Calculated properties

According to r²SCAN, YIn2SbO7 [Cmcm] has a net magnetic moment of 0.0 μB per atom.

At the r²SCAN level, Pt3CuSn4 [P-3m1] shows a net magnetic moment of 0.0 μB per atom.

According to r²SCAN, YbBO3 [R-3c] (remark: the magnetic order is undecided) has a net magnetic moment of 0.2 μB per atom.

According to r²SCAN, Ag2SnF8 [C2/m] has a net magnetic moment of 0.0 μB per atom.

At the r2SCAN+rVV10 level, Cs2V3Sn2Sb3 [R-3m] shows a net magnetic moment of 0.0 μB per atom.

At the r²SCAN level, In5Al7N7 [P3m1] shows a net magnetic moment of 0.0 μB per atom.

According to r²SCAN, ThHf2O6 [P-31m] has a net magnetic moment of 0.0 μB per atom.

According to r²SCAN, RbZnP [P6_3/mmc] has a net magnetic moment of 0.0 μB per atom.